Calculated properties

[r²SCAN+rVV10] monoclinic CsGeSe2 (C2/m): net spin moment = 0.00 μB per atom
[r²SCAN] CoNi2 (Immm): density = 9.26 g cm⁻³, decomposition energy ΔEd (compound minus competing phases) = 6 meV/atom, cohesive energy = 4.66 eV/atom, DOS at the Fermi level = 0.74 per eV per atom
[r²SCAN] rhombohedral LaLu(BO3)2 (10-14) surface (R-3): E_surf = 0.82 J/m²
[r²SCAN] Ba2GaNbO6 (P-3m1): E_f = -2.93 eV/atom
[r²SCAN+rVV10] hexagonal Mg4Ge2Te3 (21-30) surface (P6_3/mmc): electron work function = 4.57 eV
[r²SCAN+rVV10] trigonal Pb8Tb18MgI18 (P-3m1): cell volume per atom = 35.2 Å^3/atom
[HSE06+D3] Ag2InGaTe4 (I-4): cell volume per atom = 30.8 Å^3/atom
[r²SCAN+U+rVV10] monoclinic Tl2Ti5O11 (110) surface (C2/m): E_surf = 0.86 J/m²
[r²SCAN] tetragonal CoPtP (001) surface (P4/nmm), non-spin-polarized: E_surf = 1.15 J/m²
[r²SCAN+rVV10] monoclinic PdAuBi3 (Pm): E_f = -0.10 eV/atom
[PBEsol] triclinic Ti2V9Se16 (P-1): bulk modulus = 75 GPa
[r²SCAN] rhombohedral Pt2Si3 (R-3m): net spin moment = 0.00 μB per atom